Calculated properties

W3Ti5Si8 (space group Pmm2)
functional: DFT-HSE06
density of states within about 0.4 eV of the Fermi energy: 0.376 states/eV per atom

AgBi2O3F (space group P21/m), (010) slab, 5.3 Å thick
functional: DFT-PBEsol
specific surface energy: 0.47 J/m²